Compound & Case & Functional & Remark & Spacing between cation layers 7 and 8 (counted from the polarization's positive face) [Å] \\
\hline
a free-standing (101) film of 8 cation layers cut from polar orthorhombic (Pca21) HfO2 & polar axis c, with 4 H2O taken up on each face and 1 × (H⁺ taken off on the positive face and H⁺ added on the negative face) per 36 Å² cell & r²SCAN+rVV10 & not checked against measurements & 1.782 \\